Compound & Space group & Case & Theory & Remark & Result \\
\hline
tetragonal titanium monoaluminide (TiAl) & P4/mmm & suspended (111)-oriented film, 3.01 nm in thickness,, 13-atomic-layer film at 300 K, current flow parallel to [11-2], indexed in the four-atom cell setting & r²SCAN & not checked against measurements; magnetic here, unlike the bulk, perhaps spuriously; functionals differ widely on its moments & ballistic Landauer conductance per unit width at μ − E$_F$ = -0.2 eV 17.7 G₀/nm; ballistic Landauer conductance per unit width at μ − E$_F$ = -0.1 eV 17.8 G₀/nm; ballistic Landauer conductance per unit width at μ − E$_F$ = +0.1 eV 18.6 G₀/nm; ballistic Landauer conductance per unit width at μ − E$_F$ = +0.2 eV 19.4 G₀/nm \\
cubic iridium (Ir) & Fm-3m & suspended (111)-oriented film, 5.12 nm in thickness,, 23-layer slab at 300 K, current in the [1-21] direction & r²SCAN & not checked against measurements & ballistic conductance per unit width 111 G₀/nm; specific ballistic conductance G$_b$/A 1.68 ×10¹⁵ S/m²; ballistic G/A as a fraction of the bulk value 0.845; conductivity normalised by its bulk value at the same constant τ 0.756 \\
cubic tantalum(IV) carbide (TaC) & Fm-3m & suspended (100)-oriented film, 1.12 nm in thickness,, 5-layer slab at 300 K, current in the [001] direction & PBEsol + non-self-consistent spin-orbit coupling on rescaled r2SCAN geometries & not checked against measurements & ballistic conductance per unit width 13.5 G₀/nm; specific ballistic conductance G$_b$/A 0.940 ×10¹⁵ S/m²; ballistic G/A as a fraction of the bulk value 0.992; conductivity normalised by its bulk value at the same constant τ 0.770 \\
cubic gold (Au) & Fm-3m & suspended (111)-oriented film, 0.71 nm in thickness,, 3 layers of atoms, upper face decorated with ordered hydrogen adatoms (6.8 nm⁻²), J ∥ [10-1], T = 300 K & r²SCAN & not checked against measurements; the adsorbed layer is unstable against desorbing as molecules & ballistic Landauer conductance per unit width at μ − E$_F$ = -0.2 eV 6.17 G₀/nm; ballistic Landauer conductance per unit width at μ − E$_F$ = -0.1 eV 6.54 G₀/nm; ballistic Landauer conductance per unit width at μ − E$_F$ = +0.1 eV 6.00 G₀/nm; ballistic Landauer conductance per unit width at μ − E$_F$ = +0.2 eV 6.04 G₀/nm \\